Computed values

In5GaAlP7 in R3m, neutral Al-on-P antisite (site 3 of 7), 42-atom cell
functional: AK13
remark: doubtful
total spin magnetic moment of the cell: 2 μB

AlGaZn2Ca in No. 119
functional: PET-OMat-S (machine-learned potential)
volume per atom: 19.4 Å3/atom

Mn2Cu2Rb2Te3S in No. 5
functional: PET-OMat-S (machine-learned potential)
remark: not the ground state
compression modulus: 23 GPa

C14 Laves phase ScTc2 in P63/mmc, Zr substituting for Sc, 1 in 12
functional: GGA-PBEsol
mean density of states in a window of roughly ±0.4 eV centred on EF: 0.919 states/eV per atom

CuHf2Si4 in No. 63, (001)-oriented surface, 9.1 Å slab
functional: DFT-LDA
electron work function: 4.44 eV

Mn2La2BaO7 in No. 139, neutral vacant manganese site, 24 atoms/cell
functional: GGA-PBEsol
mean density of states in a window of roughly ±0.4 eV centred on EF: 0.224 states/eV per atom
spin polarisation in the vicinity of the Fermi level: 90.92 %
total spin magnetic moment of the cell: 8.997 μB
highest spin magnetic moment among all atomic sites: 2.565 μB

Cu2Ag7 in No. 164, silver-site platinum (site 2 of 4), 1 in every 28 substituted
functional: GGA-PBEsol
mean density of states in a window of roughly ±0.4 eV centred on EF: 0.272 states/eV per atom

Zr3Pd2NiAl3 in P-62m
functional: GGA-PBEsol
ΔHf: -0.74 eV atom⁻¹

BaCuCoF6 in C2, neutral Cu interstitial, 27-atom cell
functional: GGA-PBEsol
total spin magnetic moment of the cell: 11 μB
highest spin magnetic moment among all atomic sites: 2.681 μB

Mg4Pt2PdAg in R-3m
functional: PET-OMat-S (machine-learned potential)
compression modulus: 96 GPa

Ga13N2 in R-3m
functional: PET-OMat-S (machine-learned potential)
Voigt–Reuss–Hill shear modulus: 29.56 GPa
Young's modulus (Voigt–Reuss–Hill average): 74.89 GPa
elastic tensor component C11: 106.7 GPa
elastic tensor component C12: 37.41 GPa
elastic tensor component C13: 25.80 GPa
elastic tensor component C33: 93.14 GPa

CdMg2S2Se in No. 36, magnesium-site antimony, 1 in every 12 substituted
functional: r²SCAN
total spin magnetic moment of the cell: 1 μB
highest spin magnetic moment among all atomic sites: 0.343 μB

AlTi3C in No. 166, aluminum-site tin, 1 in every 7 substituted
functional: BEEF-vdW
mean density of states in a window of roughly ±0.4 eV centred on EF: 0.757 states/eV per atom

TiAl3Co2Cu4 in Amm2
functional: PBEsol+DMFT
largest lasting magnetic moment of any d shell in the paramagnetic regime: 0.337 μB
largest unscreened (instantaneous) d-shell local moment: 1.611 μB
quasiparticle mass enhancement: 1.461

FeCoPt2 in Pmmm
functional: EAM (force field)
lowest Γ-point phonon frequency excluding acoustic modes (imaginary reported as negative): 70.32 cm-1

chalcopyrite magnesium germanium phosphide, magnesium-site indium, 1 in every 10 substituted
functional: r²SCAN+D3(BJ)
ΔE_sub: 1.79 eV